DFT results

Q: What does DFT-LDA give for a neutral hafnium interstitial in 1T-HfS₂ (supercell size: 27 atoms, chemical potential limit: Hf-rich) (remark: doubtful: it includes the strain energy of another functional's geometry)?
A: The formation energy is -1.96 eV.

Task: estimate the GGA-PBE result for bismuth substituting for cadmium (site 1 of 2) in ZnCd₃Mg₂Te₆ (P2, #3) (1/6 substitution) (remark: doubtful: the moment doesn't fit the electron count, so bands are partly filled on this k-mesh).
Answer: net spin moment of the cell 0.748 μB and largest spin moment on one atom 0.223 μB

Q: What does GGA-PBE give for a neutral indium vacancy defect (next to 1 Au and 12 In) in In₂Au (P4/nmm, #129) (supercell size: 24 atoms) (remark: doubtful)?
A: The density of states within about 0.4 eV of the Fermi level is 0.394 states/eV per atom.

Task: estimate the LCBOP (force field) result for a neutral carbon interstitial in hexagonal graphite (C) (36-atom supercell, referenced to the pure elements) (remark: doubtful: it includes the strain energy of another functional's geometry).
Answer: formation energy 24.51 eV

Task: estimate the r²SCAN result for double perovskite AgK₂SbCl₆.
Answer: hole mass (harmonic mean over directions) 0.386 m_e and highest zone-centre vibration of the computed cell 285.0 cm⁻¹

Task: estimate the r²SCAN result for Al₄Rh₃Ru (Im3̄m, #229).
Answer: transverse speed of sound in a polycrystal 3.951 km/s and elastic Debye temperature 553.4 K

Task: estimate the PET-MAD-S 1.6+D3(BJ) (machine-learned potential) result for Mg3Cd3TeS5 (P31m).
Answer: shear modulus (Hill average) 17.25 GPa, Young's modulus (Hill average) 46.97 GPa, highest zone-centre vibration of the computed cell 334.2 cm⁻¹ and energy of mixing from MgCdS2 and MgCdTe2 in the P3m1 structure 11.67 meV/atom

Q: What does r2SCAN+D3(BJ) give for a sheet of SnSSe (Pm) (1 layer) (remark: doubtful)?
A: The electron effective mass is 0.35 m_e.